First-principles data

Q: What does r2SCAN meta-GGA give for dehydrated K-natrolite (Al<sub>2</sub>K<sub>2</sub>O<sub>10</sub>Si<sub>3</sub>)?
A: The centre of the most intense infrared absorption band is 1002 cm⁻¹, the maximum IR mode intensity is 1213 km/mol, the total IR intensity is 10142 km/mol and the wavenumber of the highest-lying longitudinal polar phonon is 1141 cm⁻¹.